{"formula": "PuCr₂Li₃Se₆", "sg": "C2/m", "xc": "r²SCAN shifted to the HSE06 gap", "calculated absorption onset relative to the band gap [eV]": 0.39, "direct absorption edge (α = 10 μm⁻¹) [eV]": 1.66, "direct optical absorption coefficient α at λ = 589 nm [per μm]": 15, "ideal solar cell efficiency η (thickness L = 0.5 μm, direct absorption) [%]": 21.7}